Calculated properties

Crystal  Space group  Functional  Average volume per atom [Å³ per atom]
tetragonal Rb₂PoCl₆  I4/m  DFT-PBEsol  31
tetragonal BeCdGe₂Sb₄  I4̄  r²SCAN+SOC  28